Calculated properties

Ga4Co4Ca3 in I-43m, cubic / DFT (r2SCAN) / formation energy -0.29 eV/atom
Nb6NaO15F in Amm2, orthorhombic / DFT (r2SCAN) / formation energy -2.85 eV/atom